Calculated properties

According to r²SCAN+rVV10, an isolated Mg adatom on Al(110) has a shortest adatom–Al bond length at the saddle point of the hop with the lowest activation energy of 2.70 Å, a h$_{TS}$ of the easiest hop (zero at the clean surface's outermost atom) of 1.73 Å, a Bader charge in the transition state (TS) of the easiest hop of 1.01 e and an unsigned Hirshfeld spin moment of the adatom in the transition state for the easiest hop of 0.00 μB.